The reaction HfCl4 → HfCl3* + Cl* at a full inhibitor layer of (dimethylamino)trimethylsilane (bound by SiMe3(NMe2) → SiC3H9* + C2H6N*; 1.1 per nm²), less one molecule per cell, on Mo(110), with half a layer of O in threefold hollows (2×1) (1.82 nm² cell) was studied in r2SCAN+rVV10 (remark: not checked against measurements; from a constrained structure, not a true saddle), where its ETS relative to the separated reactants equals -2.80 eV.